A Zn dopant on an Al site in AlIn3SeS5 (P31, trigonal) was studied in the study of a defect (r²SCAN, against HSE06's band edges, with one trapped carrier's self-interaction removed), where its defect's formation energy in mid-gap, under the growth that favours it equals 0.76 eV. Al3Pt4Mn (I4/mmm, tetragonal) was studied in r²SCAN, where its bulk modulus equals 197 GPa. WBi6O12 (R-3, rhombohedral) was studied in HSE, where its theoretical band gap equals 3.34 eV. Li2Sr2Mg2SiTeSe2 (P-3m1) was studied in r²SCAN, where its electronic permittivity by r2SCAN equals 6.57.